DFT results

crystal  symmetry  theory  formation energy per atom [eV/atom]  measured
Mn2CaGeN4  Pm  r2SCAN  -0.6  -
S (sulfur)  I4mm  rev-vdW-DF2  0.0  S (monoclinic, P21/c): formation enthalpy 0.3 kJ/mol (298 K, calorimetry)
InCo2Nd  Pmma  r2SCAN  -0.2  -
YRuO6Cl  P-1  r²SCAN+rVV10  -1.5  -